Computed values

With r2SCAN + spin-orbit coupling, we obtain for rhombohedral BaGe₇P₁₂ (R3̄, #148) (remark: The undoped crystal's own electrons and holes change the coefficient by 10 μV/K or more up to 10¹⁸ per cm³ at 900 K, and the second set's often at heavier doping and lower temperature too. Those values hang on the gap, and on giving electrons and holes the same relaxation time. r2SCAN usually makes a gap too narrow. HSE06 gives these bands a gap of 1.62 eV) a Seebeck coefficient along a at zero doping and T = 900 K of 164 uV/K and a Seebeck coefficient Sc of the undoped material at 900 K of 27 uV/K.